Calculated properties

According to optB88-vdW//rev-vdW-DF2, the CHNH* → CNH* + H* step on a θ-CuAl2(101) slab with mixed Al/Cu termination (remark: the same calculation in rev-vdW-DF2 missed its lab check) has a barrier height from the adsorbed reactant to the transition state of 1.72 eV.